First-principles data

crystal & system & method & result \\
\hline
Cu(C$_{6}$H$_{6}$NO$_{6}$)(H$_{2}$O)²⁻ (aq) & trigonal bipyramidal, singlet, ligand bound by 1 amine N and 3 carboxyl O; ligand, in any protonation state: nitrilotriacetate & B3LYP-D4/C-PCM with 12 explicit outer waters & mean Cu–O_carboxyl distance 2.264 Å; mean copper–amine nitrogen bond length 2.236 Å; mean Cu–O(H2O) bond length 2.114 Å; number of H-bonds donated by the solute to the outer waters 2; count of accepted hydrogen bonds from outer-sphere water 12 \\
[Cu(C$_{2}$H$_{4}$NO$_{2}$)$_{2}$(H$_{2}$O)] species in an aqueous medium & square pyramidal, doublet, ligand bound by 2 amine N and 2 carboxyl O; ligand, in any protonation state: glycinate & B3LYP-D4/C-PCM with 12 explicit outer waters & mean Cu–O_carboxyl distance 2.003 Å; mean copper–amine nitrogen bond length 2.014 Å; mean Cu–O(H2O) bond length 2.464 Å; number of H-bonds donated by the solute to the outer waters 4; count of accepted hydrogen bonds from outer-sphere water 7 \\
aqueous [Cu(C2H3O2)(H2O)5]⁺ & octahedral, doublet, ligand bound by 1 carboxyl O; ligand, in any protonation state: acetate & B3LYP-D4/C-PCM with 12 explicit outer waters & mean Cu–O_carboxyl distance 2.001 Å; mean Cu–O(H2O) bond length 2.186 Å; number of H-bonds donated by the solute to the outer waters 9; count of accepted hydrogen bonds from outer-sphere water 7 \\
Cu(C$_{2}$O$_{4}$)(OH)²⁻ (aq) & linear, singlet, ligand bound by 1 carboxyl O; ligand, in any protonation state: oxalate & B3LYP-D4/C-PCM with 12 explicit outer waters & mean Cu–O_carboxyl distance 1.888 Å; mean Cu–OH bond distance 1.857 Å; number of H-bonds donated by the solute to the outer waters 0.00; count of accepted hydrogen bonds from outer-sphere water 9 \\
[Cu(C$_{3}$H$_{2}$O$_{4}$)(H$_{2}$O)$_{2}$]⁻(aq) & T-shaped, singlet, ligand bound by 1 carboxyl O; ligand, in any protonation state: malonate & B3LYP-D4/C-PCM with 12 explicit outer waters & mean Cu–O_carboxyl distance 1.922 Å; mean Cu–O(H2O) bond length 2.179 Å; number of H-bonds donated by the solute to the outer waters 2; count of accepted hydrogen bonds from outer-sphere water 8 \\
[Cu(C$_{2}$O$_{4}$)(H$_{2}$O)$_{4}$] species in an aqueous medium & octahedral, doublet, ligand bound by 2 carboxyl O; ligand, in any protonation state: oxalate & B3LYP-D4/C-PCM with 12 explicit outer waters & mean Cu–O_carboxyl distance 1.994 Å; mean Cu–O(H2O) bond length 2.210 Å; number of H-bonds donated by the solute to the outer waters 7; count of accepted hydrogen bonds from outer-sphere water 5 \\
Cu(C$_{2}$O$_{4}$)$_{2}$(H$_{2}$O)²⁻ (aq) & square pyramidal, doublet, ligand bound by 4 carboxyl O; ligand, in any protonation state: oxalate & B3LYP-D4/C-PCM with 12 explicit outer waters & mean Cu–O_carboxyl distance 1.987 Å; mean Cu–O(H2O) bond length 2.250 Å; number of H-bonds donated by the solute to the outer waters 2; count of accepted hydrogen bonds from outer-sphere water 9 \\